First-principles data

DFT (PBEsol) predicts that ordered Zn0.5Cd0.5P2 in Pc has a total (electronic + ionic) dielectric constant of 11.5.
DFT (r2SCAN) gives Zn2MgSeTe2 in P3m1 (+3.6% uniaxial strain parallel to [0001]) an average volume per atom of 28.6 A^3/atom.
DFT (PBEsol) predicts that ordered Y2NBr0.5Cl2.5 in Cm has a mean clamped-ion dielectric constant of 4.175 and a directionally averaged long-wavelength refractive index of 2.043.
HISS gives RhMoV6 in Cmmm a calculated band gap of 0.00 eV.
optB86b-vdW predicts that Ga2Fe2S5 in P-3m1 (+1.2% uniaxial strain parallel to [11-20]) (remark: not the ground state) has a magnetization M of 0.82 μB/atom.
PBEsol0+SOC predicts that BiCsSTe in R3m has a bulk modulus B of 34 GPa.
DFT (r2SCAN) predicts that ordered Mg0.25Cd0.75Te in R3m (remark: without LO-TO splitting) has a highest optical phonon frequency at Γ of 261 cm⁻¹.
hybrid DFT (HSE06) predicts that Ti2Lu2O7 in C2/m (+3% uniaxial strain parallel to [001]) has a maximum first-shell bond length around lutetium of 2.272 angstrom and an average transverse strain of -0.967 %.
DFT (r2SCAN) gives AlZn3Mg2 in R-3m ((0001)-plane biaxial strain: -1.6%) (remark: without LO-TO splitting) a highest optical phonon frequency at Γ of 346 cm⁻¹.
HISS predicts that ordered CdS0.75Se0.25 in I4/mmm (-1% uniaxial strain parallel to [100]) has a calculated direct band gap of 2.239 eV, an E(ε) − E(0) of 0.681 meV per atom and a uniaxial normal stress (compression negative) of -1.067 GPa.
r²SCAN+D3(BJ) gives HfZrGe2O8 in I-4m2 (+1.5% biaxial strain in the (100) plane) a calculated direct band gap of 4.874 eV.
MACE-MPA-0 (machine-learned potential) gives Al3Ga5N7As in P3m1 a bulk modulus B of 133 GPa.